We ran DFT-r2SCAN on Er on Ga's site in beta-Ga2O3 (C2/m) (octahedral Ga site, neutral) and found that its Er displacement from the ideal lattice site is 0.13 Å.

When Er on the In site in bixbyite indium oxide (C2-symmetric In site, neutral) is calculated with DFT-r2SCAN, the Er displacement from the ideal lattice site is 0.00 Å.

We ran DFT-r2SCAN on Er on the Si site in 3C-silicon carbide (F-43m, no. 216) (charge -1) and found that its Er displacement from the ideal lattice site is 0.01 Å.

When Er on Si's site in zinc-blende GeSi (F-43m) (ordered model, charge -1, Er relaxed off the site) is calculated with DFT-r2SCAN, the Er displacement from the ideal lattice site is 0.76 Å.